According to DFT-PBEsol, a neutral nickel vacancy (Vac_{Ni}) in NiCoRuV in Pmmm (32-atom cell) has a density of states within about 0.4 eV of the Fermi energy of 0.988 states/eV per atom, a degree of spin polarisation around EF of -5.95 %, a cell spin magnetic moment of 5.721 Bohr magnetons and a highest spin moment of any atom of 0.671 Bohr magnetons. According to v2-sregTM, a neutral N interstitial in Mn2CoGe in P4/mmm (32-atom cell) has a density of states within about 0.4 eV of the Fermi energy of 0.709 states/eV per atom, a degree of spin polarisation around EF of -18.60 %, a cell spin magnetic moment of 37.81 Bohr magnetons and a highest spin moment of any atom of 2.226 Bohr magnetons. According to r2SCAN+SOC, a neutral Ti vacancy in Zr2TiNbN4 in P4mm (32-atom cell) has a density of states within about 0.4 eV of the Fermi energy of 0.365 states/eV per atom. According to OFR2, Ta3NbCo12 in Cmmm has a density of states within about 0.4 eV of the Fermi energy of 0.932 states/eV per atom. At the r2SCAN+rVV10 level, Al5PtNiCo2Ru in Amm2 shows a density of states within about 0.4 eV of the Fermi energy of 0.414 states/eV per atom. At the AM05 level, Rh5Mg2B4 in Fmmm shows a density of states within about 0.4 eV of the Fermi energy of 0.314 states/eV per atom. At the DFT-PBEsol level, Ag substituting for Pt in MnFe2Pt2Ni in P2/m (1 in 16) shows a density of states within about 0.4 eV of the Fermi energy of 0.985 states/eV per atom, a cell spin magnetic moment of 0.000 Bohr magnetons and a highest spin moment of any atom of 3.438 Bohr magnetons. At the r2SCAN+rVV10 level, Ti2CrN3 in C2/m shows a density of states within about 0.4 eV of the Fermi energy of 0.391 states/eV per atom, a degree of spin polarisation around EF of -17.54 % and a highest spin moment of any atom of 2.233 Bohr magnetons. According to SOGGA, an iron atom occupying a nickel lattice site (Fe_{Ni}) in CdNi4Sc in F-43m (1 in 16) has a density of states within about 0.4 eV of the Fermi energy of 0.798 states/eV per atom, a degree of spin polarisation around EF of -12.35 %, a cell spin magnetic moment of 3.366 Bohr magnetons and a highest spin moment of any atom of 2.355 Bohr magnetons. According to vdW-DF-cx, Ir2CaSrSi2 in P4mm has a density of states within about 0.4 eV of the Fermi energy of 0.472 states/eV per atom. According to DFT-PBEsol, a neutral Pt-on-Ge antisite (next to 2 Pt and 4 W) in WPt2Ge3 in Pmc21 (24-atom cell) has a density of states within about 0.4 eV of the Fermi energy of 0.378 states/eV per atom. At the BLYP level, a neutral aluminum vacancy (V_{Al}) (site 2 of 2) in Al3Ba2 in P-1 (30-atom cell) shows a density of states within about 0.4 eV of the Fermi energy of 0.627 states/eV per atom. According to HSEsol, LiNb4O6 in Pmmm has a density of states within about 0.4 eV of the Fermi energy of 0.190 states/eV per atom. According to optB86b-vdW, Zn6Ba5 in P-6m2 has a density of states within about 0.4 eV of the Fermi energy of 0.865 states/eV per atom. At the SCAN+rVV10 level, a neutral magnesium vacancy (V_{Mg}) in Pt6Mg2B in Fm-3m (36-atom cell) shows a density of states within about 0.4 eV of the Fermi energy of 0.538 states/eV per atom. According to hybrid DFT (HSE06), Co3Ru7 in P-6m2 has a density of states within about 0.4 eV of the Fermi energy of 0.636 states/eV per atom, a degree of spin polarisation around EF of -1.20 % and a highest spin moment of any atom of 2.275 Bohr magnetons. According to HSE12s, neutral hydrogen in an interstitial position (H_{i}) in AuYSi in Pnma (24-atom cell) has a density of states within about 0.4 eV of the Fermi energy of 0.289 states/eV per atom. At the DFT-PBEsol level, Al substituting for In in φ-AgIn2 in I4/mcm (6.25% Al) (remark: doubtful: the k-mesh, or the interpolation on it, may be too coarse) shows a density of states within about 0.4 eV of the Fermi energy of 0.356 states/eV per atom. According to hybrid DFT (HSE06), a neutral gold vacancy (V_{Au}) in Bi6AuPd in R-3 (32-atom cell) has a density of states within about 0.4 eV of the Fermi energy of 0.442 states/eV per atom. At the DFT-PBEsol level, a neutral Si vacancy (site 3 of 4) in TiNi3Si4 in Pm (32-atom cell) shows a density of states within about 0.4 eV of the Fermi energy of 0.584 states/eV per atom. At the HISS level, SrMgZnGa2 in I-4m2 shows a density of states within about 0.4 eV of the Fermi energy of 0.351 states/eV per atom. According to DFT (r2SCAN), a palladium atom occupying a gold lattice site (Pd_{Au}) in Cu3Au in Pmmm (1 in 8) has a density of states within about 0.4 eV of the Fermi energy of 0.279 states/eV per atom. According to DFT (LDA), a neutral copper vacancy (V_{Cu}) in BiCu6O8 in Fm-3m (30-atom cell) has a density of states within about 0.4 eV of the Fermi energy of 0.525 states/eV per atom. At the vdW-DF-cx level, Sc substituting for Zr in YZrZn in Cmcm (1 in 12) shows a density of states within about 0.4 eV of the Fermi energy of 0.886 states/eV per atom. According to SCAN+rVV10, a neutral bismuth vacancy (V_{Bi}) in Bi2TiZr6 in P31m (27-atom cell) has a density of states within about 0.4 eV of the Fermi energy of 0.839 states/eV per atom. According to r2SCAN+SOC, neutral antisite scandium on the tin sublattice (Sc_{Sn}) in Sn3Pt2Sc3 in P31m (24-atom cell) has a density of states within about 0.4 eV of the Fermi energy of 0.462 states/eV per atom. At the DFT-PBEsol level, CoRuVMg in F-43m shows a density of states within about 0.4 eV of the Fermi energy of 0.488 states/eV per atom. According to MGGAC, Ni2PdSi2 in P4/mbm has a density of states within about 0.4 eV of the Fermi energy of 0.166 states/eV per atom. At the DFT-PBEsol level, a gallium atom occupying a tungsten lattice site (Ga_{W}) in a sheet of WSeTe (12.5% Ga) shows a density of states within about 0.4 eV of the Fermi energy of 0.298 states/eV per atom. At the DFT (r2SCAN) level, neutral antisite platinum on the aluminum sublattice (Pt_{Al}) in AlAgPdPt in P4mm (32-atom cell) shows a density of states within about 0.4 eV of the Fermi energy of 0.275 states/eV per atom. According to MS-PBEl, Nb substituting for W in W2N3 in P63/mmc (1 in 16) has a density of states within about 0.4 eV of the Fermi energy of 0.368 states/eV per atom. At the SOGGA11 level, Pt substituting for Au in YAuGa6 in P4/mmm (1 in 4) shows a density of states within about 0.4 eV of the Fermi energy of 0.285 states/eV per atom.